First-principles data

formula; space group; system; functional; result
niobium germanium carbide (Nb2GeC); P3m1; -; PBE+SOC; "DOS(E_F) 0.752 states/eV per atom; mean carrier speed at the Fermi energy 2.686 10⁵ m/s"
CdCu3O4; Pm; +3.6% biaxial strain in the (001) plane; GGA-PBE; DOS(E_F) 0.666 states/eV per atom
Hf1 N1 Zr1; Cmmm; -; DFT-LDA; DOS(E_F) 0.485 states/eV per atom
Co3 Ge1 Pt1 Si3; Pm; -; vdW-DF-cx; DOS(E_F) 0.326 states/eV per atom